DFT results

At the r2SCAN+rVV10 level, an antiparallel bilayer of SnSe2 on GaSe with its upper layer shifted 1/6 of the cell's long diagonal from AbbA AcB stacking (sites lettered from the bottom, anions in capitals, strained to a common lattice, AbbA BaC is at 1/3) (remark: not checked against measurements) shows a sliding energy relative to the AbbA BaC registry of 44.58 meV per unit cell, a distance from the top atomic plane of the lower layer to the bottom atomic plane of the upper layer of 3.623 Å and a potential step (top vacuum minus bottom vacuum) of -40.7 mV.
At the optB86b-vdW level, a vdW heterojunction of 1L SnS₂ on 1L GaS with antiparallel AbbA-CbA stacking order (sites lettered from the bottom, anions in capitals, strained to a common lattice) (remark: not checked against measurements; sensitive to the choice of valence shells) shows a sliding energy relative to the AbbA BaC registry of -2.89 meV per unit cell and a distance from the top atomic plane of the lower layer to the bottom atomic plane of the upper layer of 3.028 Å.
According to r2SCAN+rVV10, a vdW heterojunction of 1L PtSe₂ on 1L GaSe with antiparallel AbbA-CbA stacking order (sites lettered from the bottom, anions in capitals, strained to a common lattice) (remark: not checked against measurements) has a sliding energy relative to the AbbA BaC registry of 0.96 meV per unit cell, a distance from the top atomic plane of the lower layer to the bottom atomic plane of the upper layer of 3.152 Å, a potential step (top vacuum minus bottom vacuum) of -189.0 mV, a wavenumber of the rigid-layer shear mode of 14.1 cm⁻¹, a wavenumber of the rigid-layer breathing mode of 22.4 cm⁻¹ and an interlayer charge transfer (electrons moved from the lower to the upper layer) of 5.39 ×10¹² cm⁻².
According to optB86b-vdW, an antiparallel bilayer of CdI2-type CaCl2 on InSe midway between AbbA BaC and AbbA CbA stacking (sites lettered from the bottom, anions in capitals, strained to a common lattice) (remark: not checked against measurements; sensitive to the choice of valence shells) has a sliding energy relative to the AbbA BaC registry of 18.41 meV per unit cell and a distance from the top atomic plane of the lower layer to the bottom atomic plane of the upper layer of 3.180 Å.
According to rev-vdW-DF2, a vdW heterojunction of 1L PtS₂ on 1L GaS with antiparallel AbbA-CbA stacking order (sites lettered from the bottom, anions in capitals, strained to a common lattice) (remark: not checked against measurements; sensitive to the choice of valence shells) has a sliding energy relative to the AbbA BaC registry of -9.32 meV per unit cell and a distance from the top atomic plane of the lower layer to the bottom atomic plane of the upper layer of 2.909 Å.
According to DFT (LDA), a vdW heterojunction of 1L CdBr₂ on 1L InSe with antiparallel AbbA-CbA stacking order (sites lettered from the bottom, anions in capitals, strained to a common lattice) (remark: not checked against measurements) has a sliding energy relative to the AbbA BaC registry of -1.22 meV per unit cell, a distance from the top atomic plane of the lower layer to the bottom atomic plane of the upper layer of 2.946 Å, a potential step (top vacuum minus bottom vacuum) of 99.4 mV, a wavenumber of the rigid-layer shear mode of 14.3 cm⁻¹ and a wavenumber of the rigid-layer breathing mode of 24.6 cm⁻¹.
At the r2SCAN+rVV10 level, an antiparallel bilayer of CdI2-type PbCl2 on InSe with its upper layer shifted 5/6 of the cell's long diagonal from AbbA AcB stacking (sites lettered from the bottom, anions in capitals, strained to a common lattice, AbbA BaC is at 1/3) (remark: not checked against measurements) shows a sliding energy relative to the AbbA BaC registry of 53.35 meV per unit cell, a distance from the top atomic plane of the lower layer to the bottom atomic plane of the upper layer of 3.475 Å and a potential step (top vacuum minus bottom vacuum) of 36.5 mV.
At the r2SCAN+rVV10 level, an anti-aligned SnS₂-on-GaSe bilayer in the AbbA AcB registry (sites lettered from the bottom, anions in capitals, strained to a common lattice) (remark: not checked against measurements) shows a sliding energy relative to the AbbA BaC registry of 71.50 meV per unit cell, a distance from the top atomic plane of the lower layer to the bottom atomic plane of the upper layer of 3.866 Å and a potential step (top vacuum minus bottom vacuum) of -8.2 mV.
According to HSE06-D3(BJ) on r2SCAN+rVV10 geometries, an anti-aligned ZrSe₂-on-GaSe bilayer in the AbbA AcB registry (sites lettered from the bottom, anions in capitals, strained to a common lattice) (remark: not checked against measurements; sensitive to the layer spacing, which this method didn't relax) has a sliding energy relative to the AbbA BaC registry of 98.86 meV per unit cell.
At the r2SCAN+rVV10 level, an antiparallel bilayer of HfS2 on GaS with its upper layer shifted 1/6 of the cell's long diagonal from AbbA AcB stacking (sites lettered from the bottom, anions in capitals, strained to a common lattice, AbbA BaC is at 1/3) (remark: not checked against measurements) shows a sliding energy relative to the AbbA BaC registry of 34.60 meV per unit cell, a distance from the top atomic plane of the lower layer to the bottom atomic plane of the upper layer of 3.454 Å and a potential step (top vacuum minus bottom vacuum) of -68.1 mV.
At the rev-vdW-DF2 level, an antiparallel bilayer of HfSe2 on GaSe midway between AbbA BaC and AbbA CbA stacking (sites lettered from the bottom, anions in capitals, strained to a common lattice) (remark: not checked against measurements; sensitive to the choice of valence shells) shows a sliding energy relative to the AbbA BaC registry of 5.71 meV per unit cell and a distance from the top atomic plane of the lower layer to the bottom atomic plane of the upper layer of 3.248 Å.